compound	space group	system	theory	remark	result
intermetallic PdAuNiSn2	No. 156	+0.5% equibiaxial strain in (10-10)	r2SCAN meta-GGA	-	average DOS within approximately ±0.2 eV of the Fermi level 0.372 states/eV per atom; strain energy per atom 0.260 meV per atom; direction-averaged in-plane stress σ_ip (positive for tension) 0.557 GPa
half-Heusler MgCuSb	No. 216	-	HSE12+SOC	-	average DOS within approximately ±0.2 eV of the Fermi level 0.071 states/eV per atom
Cu2GeS3	Imm2	-1.5% uniaxial strain along [010]	vdW-DF-cx	-	average DOS within approximately ±0.2 eV of the Fermi level 0.091 states/eV per atom; strain energy per atom 1.175 meV per atom; uniaxial stress (tension positive) -1.406 GPa
intermetallic Ti2Ru3IrAl2	No. 119	-	HSE06 hybrid DFT	-	average DOS within approximately ±0.2 eV of the Fermi level 0.367 states/eV per atom
YOsGe3 (yttrium osmium germanide)	No. 107	-	HSE06 hybrid DFT	-	average DOS within approximately ±0.2 eV of the Fermi level 0.283 states/eV per atom
YSc2S3 (yttrium scandium sulfide)	No. 164	-	WC+SOC	-	average DOS within approximately ±0.2 eV of the Fermi level 0.505 states/eV per atom
intermetallic MgTiCuZn	No. 216	+1% equibiaxial strain in (110)	AM05	-	average DOS within approximately ±0.2 eV of the Fermi level 0.542 states/eV per atom; average Fermi velocity 4.073 10⁵ m/s; strain energy per atom 1.914 meV per atom; direction-averaged in-plane stress σ_ip (positive for tension) 2.129 GPa
Nb2Se (niobium selenide)	No. 129	-	r²SCAN+rVV10	-	average DOS within approximately ±0.2 eV of the Fermi level 0.563 states/eV per atom
intermetallic NbPt2Zn3	No. 123	cell parameters taken from NbNi2Zn3	DFT (PBEsol)	-	average DOS within approximately ±0.2 eV of the Fermi level 0.274 states/eV per atom; isotropically averaged Drude plasma energy 5.083 eV; ω_p (basal plane) 5.260 eV; c-axis Drude plasma frequency 4.710 eV; mean ρ_0 × λ over crystal directions 14.96 10⁻¹⁶ Ω m²; ρλ perpendicular to the c-axis 13.85 10⁻¹⁶ Ω m²
HfWSe4 (hafnium tungsten selenide)	No. 12	-	r2SCAN meta-GGA	-	average DOS within approximately ±0.2 eV of the Fermi level 0.524 states/eV per atom
Ag4Au4Ge (silver gold germanide)	No. 139	-	DFT-LDA	doubtful	average DOS within approximately ±0.2 eV of the Fermi level 0.270 states/eV per atom
Cd4SnTe5 (cadmium tin telluride)	No. 139	cell parameters taken from Ca4SnTe5	DFT (PBEsol)	-	average DOS within approximately ±0.2 eV of the Fermi level 0.367 states/eV per atom